DFT results

We ran DFT-r2SCAN on CuBeGePN4(211) (space group I-4) (remark: may be polar) and found that its surface energy γ is 2.01 J m⁻².
We ran DFT-r2SCAN on the (11-23) surface of BaPbHf2O6 (space group R3) and found that its surface energy γ is 1.31 J m⁻².
When the (110) surface of Al5Cr2V5O18 (space group P-1) is calculated with DFT-r2SCAN, the surface energy γ is 1.57 J m⁻².
We ran DFT-r2SCAN on Sc2Al2S2F7(110) (space group I4/mmm) and found that its surface energy γ is 0.76 J m⁻².